{"compound": "gas-phase dissociative electron attachment e⁻ + Se(NEt2)(OH) → Se(NEt2)⁻ + OH", "method": "PBE0-D3(BJ)//ωB97X-D3(BJ)", "remark": "not checked against measurements", "0 K thermochemical threshold energy [eV]": 1.09}